Calculated properties

gas-phase reaction Sc(NMe2)3 → ScH(NMe2)2 + MeN=CH2; PBE0-D3(BJ); imaginary frequency of the transition state (absolute value) 234 cm-1; length of the C-H bond being cleaved at the first-order saddle point 2.143 Å; length of the Sc-N bond being cleaved at the first-order saddle point 2.239 Å; Sc-H distance of the forming bond at the TS 1.931 Å
the gas-phase reaction TaCl4(NEt2) → TaHCl4 + EtN=CHMe; PBE0-D3(BJ); imaginary frequency of the transition state (absolute value) 331 cm-1; length of the C-H bond being cleaved at the first-order saddle point 1.954 Å; length of the Ta-N bond being cleaved at the first-order saddle point 2.269 Å; Ta-H distance of the forming bond at the TS 1.796 Å
gas-phase reaction GaMe2(iPr) → GaHMe2 + propene; PBE0-D3(BJ); imaginary frequency of the transition state (absolute value) 793 cm-1; length of the C-H bond being cleaved at the first-order saddle point 1.659 Å; length of the Ga-C bond being cleaved at the first-order saddle point 2.171 Å; Ga-H distance of the forming bond at the TS 1.681 Å
gas-phase reaction Si(NHEt)(OMe)3 → Si(NH2)(OMe)3 + C2H4; PBE0-D3(BJ); imaginary frequency of the transition state (absolute value) 880 cm-1; length of the C-H bond being cleaved at the first-order saddle point 1.779 Å; length of the N-C bond being cleaved at the first-order saddle point 1.579 Å; N-H distance of the forming bond at the TS 1.123 Å